DFT results

HISS run on Nb2Hf2CN2 in Imm2 finished: density of states within about 0.2 eV of the Fermi level = 0.220 states/eV per atom
hybrid DFT (HSE06) run on MnSn3O in Pm-3m finished: density of states within about 0.2 eV of the Fermi level = 0.376 states/eV per atom, spin polarisation near the Fermi level = -8.66 %, largest spin moment on one atom = 4.804 μB